DFT results

At the rev-vdW-DF2 level, CaB2F8 [P-3m1, #164] (+0.8% biaxial strain in the (0001) plane) shows a me* of 0.83 mₑ.